DFT results

low-density non-crystalline InGaZnO<sub>4</sub> (mass density 4.75 g/cm³), O atom (bonded to 2 In and 2 Zn; 3.69 Å from the defect) at an O vacancy holding one H (charge +1; as H on metal; the missing O was bonded to 2 In and 1 Ga; nearest metals Ga at 1.9 Å, In at 2.4 Å, In at 2.9 Å, Zn at 3.3 Å and Zn at 4.0 Å) / DFT-r2SCAN (remark: not checked against measurements; a learned potential made the glass; without the cell's charged background, about 0.2 eV higher per unit of positive charge; with the core hole its sign may differ) / initial-state O 1s core-level binding energy shift relative to the O average in the defect-free film: 0.39 eV / O 1s BE shift (initial state only, same atom, defective minus pristine): 0.12 eV